Calculated properties

Calculations on Ca2Pd4GeP3 (P-4m2) with r2SCAN yield a width of the photon-energy range with hyperbolic dispersion of 0.00 eV and an interband ε2 averaged over 800–2500 nm of 32.
With r²SCAN+rVV10, we obtain for Cs2Hg3I8·H2O (Cm) a K/μ of 2.20, a longitudinal speed of sound of 1.92 km/s, a sound velocity vT (shear mode) of 1.02 km/s, a mean sound speed of 1.14 km/s, a θD of 103 K and a theoretical minimum κL of 0.20 W/(m K).
With r2SCAN, we obtain for Sc2Pt2Al (Immm) (remark: metallic, and in good metals electrons carry most of the heat) a K/μ of 2.92, a longitudinal speed of sound of 4.70 km/s, a sound velocity vT (shear mode) of 2.28 km/s, a mean sound speed of 2.56 km/s, a θD of 290 K and a theoretical minimum κL of 0.74 W/(m K).
Calculations on La2Au2In3 (C2/m) with r2SCAN yield a ρλ figure of merit along the worst transport axis of 21.2 ×10⁻¹⁶ Ω m².
With r2SCAN, we obtain for NdPtSn (Pnma) a Nd 5d electron count per atom (filled states) of 2.1, an occupied Nd 5d band center relative to the Fermi level of -2.46 eV, a Pt 5d electron count per atom (filled states) of 9.0, an occupied Pt 5d band center relative to the Fermi level of -3.38 eV, a Sn 5s electron count per atom (filled states) of 1.4 and an occupied Sn 5s band center relative to the Fermi level of -7.80 eV.
With r2SCAN, we obtain for AgAu15In4 (P4/mmm) a mean atoms-in-molecules (AIM) charge on Ag of 0.28 e, a mean atoms-in-molecules (AIM) charge on Au of -0.26 e and a mean atoms-in-molecules (AIM) charge on In of 0.92 e.
With r²SCAN+U, we obtain for lanthanum manganite (R-3c) an absorptive part of the interband relative permittivity at 3 eV of 1.1 and an absorptive part of the interband relative permittivity at 5 eV of 1.6.
With r2SCAN, we obtain for YAu2Al (P6_3/mmc) an average Bader volume of Y of 14.9 Å3, an average Bader volume of Au of 27.3 Å3 and an average Bader volume of Al of 10.7 Å3.
Calculations on FeAl12 (Im-3) with r2SCAN yield a mean atomic volume of 16 Å³ per atom.
With r2SCAN, we obtain for MoRhPt (Imm2) a Fermi-level density of states of 0.59 per eV per atom.
Calculations on Na2UHfN4 (P2/m) with r²SCAN shifted to the HSE06 gap yield a RI at 589 nm (close to the ab-plane normal) of 2.30, an index of refraction along b at a wavelength of 589 nm of 2.86 and a refractive index at 589 nm in a direction 3° from the a axis of 3.03.
With r²SCAN+U, we obtain for CsNaNpF6 (P-31c) a principal component of the electric field gradient at the cesium site of -3.91 ×10²¹ V/m², an asymmetry parameter η of the Cs EFG tensor of 0.00, a Cs NQCC (absolute value) of 0.325 MHz, a maximum cesium nuclear quadrupole resonance (NQR) frequency of 0.070 MHz, a principal component of the electric field gradient at the sodium site of 0.18 ×10²¹ V/m² and an asymmetry parameter η of the Na EFG tensor of 0.00.